- RhIr3Ca2 (space group R-3m, #166): r²SCAN density ρ 11.80 g/cc, average distance from each atom to its closest neighbor 2.805 Å, cell parameter a 5.292 Å, length of lattice vector c 13.22 Å, avg. distance from Ca to its 16 NNs 3.158 Å
- Ti3FeMnO8 (space group Cm, #8): GGA-PBEsol (remark: not the ground state) cell volume per atom 10.8 Å³ per atom
- AlLa3O (space group Pm-3m, #221): MACE-MPA-0 (machine-learned potential) shear modulus (VRH average) 37.32 GPa, VRH Young's modulus 94.89 GPa, elastic modulus C11 128.0 GPa, elastic modulus C12 39.74 GPa, elastic modulus C44 33.35 GPa, VRH Poisson's ratio 0.271
- AgPd3Hf2 (110) surface (space group P4mm, #99), d_slab = 9.7 Å: r2SCAN+SOC average DOS within approximately ±0.2 eV of the Fermi level 0.581 states/eV per atom
- CaLiAs (001) surface (space group Pnma, #62), d_slab = 11.8 Å: LDA E_vac − E_CBM 2.15 eV
- CuLi2Na2FrP2 (space group C2/m, #12): GGA-PBEsol cell volume per atom 24.1 Å³ per atom
- BiSrCsBr6 (space group P312, #149): GGA-PBEsol shear modulus (VRH average) 3.11 GPa, VRH Young's modulus 8.39 GPa, elastic modulus C11 18.44 GPa, elastic modulus C12 12.09 GPa, elastic modulus C13 7.14 GPa
- TiTa5C5Si (space group Cm, #8): OFR2 (remark: doubtful: it includes the strain energy of another functional's geometry) formation energy -0.60 eV per atom